Computed values

[r2SCAN meta-GGA] polonium(IV) oxide in P42/mmc: total magnetic moment per atom = 0.00 μB/atom
[HSE06 hybrid DFT] zincblende cadmium(II) oxide: total magnetic moment per atom = 0.00 μB/atom